Simulation summary

Task: estimate the PBEsol ΔSCF on r2SCAN+rVV10 geometries result for a surface Al atom (bonded to 6 Ni and 4 Al, and to C of the adsorbate; 0.1 Å above the adsorbate-free surface's top heavy atom; one of 2 alike) beside intact adsorbed thiophene on bare (110) face of NiAl (coverage = 1.08/nm2) (remark: its lab check passed, but had no case like this).
Answer: Al 2p3/2 chemical shift referenced to the substrate's own Al 2p3/2 line 0.06 eV

Q: What does r2SCAN ΔSCF on r2SCAN+rVV10 geometries give for a surface Al atom (bonded to 5 O; 1.4 Å below the adsorbate-free surface's top heavy atom) beside the adsorbed product of the step O-MoCl4* + H2O → O-MoCl3(OH)* + HCl (earlier: MoCl5 binds at O-H and loses Cl as HCl) on (0001)-oriented α-Al2O3 with its surface hydroxylated to 15.3 bridging OH per nm² (coverage = 0.73/nm2) (remark: its lab check passed, but had no case like this; the product may have lower forms)?
A: The Al 2p3/2 chemical shift referenced to the substrate's own Al 2p3/2 line is 0.37 eV, the Al 2p3/2 CLS in the initial-state approximation, relative to the substrate peak is 0.23 eV and the final-state contribution to the Al 2p3/2 core-level shift relative to the substrate peak is 0.14 eV.

Task: estimate the PBEsol ΔSCF on r2SCAN+rVV10 geometries result for a surface Al atom (bonded to 6 Ru and 4 Al, and to Ru of the adsorbate; level with the adsorbate-free surface's top heavy atom; one of 2 alike) beside reacted Ru(EtCp)2 (split into C14H17Ru (on Al and Ru) and H (on Ru)) on bare (110) face of RuAl (coverage = 1.00/nm2) (remark: its lab check passed, but had no case like this; other products may be lower).
Answer: Al 2p3/2 chemical shift referenced to the substrate's own Al 2p3/2 line 0.44 eV

Q: What does PBEsol ΔSCF on r2SCAN+rVV10 geometries give for an Al atom (in C2H6Al; bonded to 2 C, and to 2 O of the surface) of reacted AlMe3 (split into C2H6Al (on O) and CH3 (on Si)) on amorphous SiO2 with 4.1 OH per nm² (coverage 0.69 per nm²) (remark: not checked against measurements; one small patch, and a learned potential made the glass; the surface is metastable, as it has a lower form; other products may be lower)?
A: The aluminum 2p3/2 core-electron binding energy shift (ΔCEBE) from Al bonded to 3 C in an isolated Al(CH₃)₃ molecule is -0.36 eV.

Q: What does r2SCAN ΔSCF on r2SCAN+rVV10 geometries give for an Al atom (in C3H11AlN; bonded to 2 H and N, and to 3 Cu of the surface) of reacted AlH3(NMe3) (split into C3H11AlN (on Cu) and H (on Cu)) on Cu(111) (clean surface) (coverage = 1.14/nm2) (remark: not checked against measurements; other products may be lower)?
A: The core-level Al 2p3/2 binding-energy shift (relative to Al bonded to 3 H and N in gaseous AlH3(NMe3), after adding the adsorbate-free surface's work function) is -0.65 eV, the initial-state part of the Al 2p3/2 shift (relative to Al bonded to 3 H and N in gaseous AlH3(NMe3), after adding the adsorbate-free surface's work function) is 2.47 eV and the final-state (screening) part of the Al 2p3/2 shift (relative to Al bonded to 3 H and N in gaseous AlH3(NMe3), after adding the adsorbate-free surface's work function) is -3.12 eV.

Task: estimate the RPBE ΔSCF on r2SCAN+rVV10 geometries result for an Al atom (bonded to 3 Cl, and to 2 Mo of the surface) of intact adsorbed AlCl3 on bare Mo(110) (coverage 0.89 per nm²) (remark: not checked against measurements; at best metastable, as a reacted form is lower).
Answer: aluminum 2p3/2 core-electron binding energy shift (ΔCEBE) from Al bonded to 3 Cl in gaseous AlCl3, after addition of the work function of the surface without adsorbate -4.28 eV

Q: What does PBEsol ΔSCF on r2SCAN+rVV10 geometries give for a surface Al atom (bonded to 3 N, and to S of the adsorbate; level with the adsorbate-free surface's top heavy atom; Al-N 1.80 to 1.92 Å, Al-adsorbate S 2.54 Å) beside reacted EtSH (split into C2H5S (on Al) and H (on N)) on bare (10-10) face of AlN (coverage = 1.08/nm2) (remark: its lab check passed, but had no case like this; other products may be lower)?
A: The Al 2p3/2 chemical shift referenced to the substrate's own Al 2p3/2 line is 0.42 eV.

Task: estimate the RPBE ΔSCF on r2SCAN+rVV10 geometries result for an Al atom (in C4H10AlO; bonded to O and C, and to Ni and Si of the surface) of reacted AlMe2(OiPr) (split into C4H10AlO (on Ni and Si) and CH3 (on Si)) on bare NiSi(010), in the setting Pnma, whose b is the shortest axis (coverage 0.44 per nm²) (remark: not checked against measurements; the thin slab distorts; the surface is metastable, as it has a lower form; other products may be lower).
Answer: core-level Al 2p3/2 binding-energy shift (relative to Al bonded to O and 2 C in gaseous AlMe2(OiPr), after adding the adsorbate-free surface's work function) -1.91 eV

Q: What does r2SCAN ΔSCF on r2SCAN+rVV10 geometries give for an Al atom (bonded to 3 C, and to O of the surface) of intact adsorbed AlEt3 on Si(100)(2×1) with 0.5 ML OH and 0.5 ML H paired on each dimer, with OH confined to one side of the row (coverage = 0.85/nm2) (remark: not checked against measurements)?
A: The Al 2p3/2 core-level shift relative to Al bonded to 3 C in gas-phase AlEt3 is -2.40 eV, the initial-state part of the Al 2p3/2 shift (relative to Al bonded to 3 C in gaseous AlEt3) is -1.01 eV and the final-state (screening) part of the Al 2p3/2 shift (relative to Al bonded to 3 C in gaseous AlEt3) is -1.39 eV.

Q: What does PBEsol ΔSCF on r2SCAN+rVV10 geometries give for an Al atom (bonded to O and 2 C, and to O of the surface) of intact adsorbed AlMe2(OiPr) on amorphous InGaZnO4 surface with OH at an areal density of 6.9 nm⁻² (coverage = 0.86/nm2) (remark: not checked against measurements; one small patch, and a learned potential made the glass; the surface is metastable, as it has a lower form; a bond of the surface opens)?
A: The relative Al 2p3/2 binding energy (zero at Al bonded to O and 2 C in gas-phase Me2AlOiPr) is -1.80 eV.

Q: What does RPBE ΔSCF on r2SCAN+rVV10 geometries give for an Al atom (in CH3AlCl; bonded to C and Cl, and to 3 Ru of the surface) of reacted AlMeCl2 (split into CH3AlCl (on Ru) and Cl (on Ru)) on Ru(0001) (clean surface) (coverage = 0.99/nm2) (remark: not checked against measurements; other products may be lower)?
A: The core-level Al 2p3/2 binding-energy shift (relative to Al bonded to C and 2 Cl in gaseous AlMeCl2, after adding the adsorbate-free surface's work function) is -4.01 eV.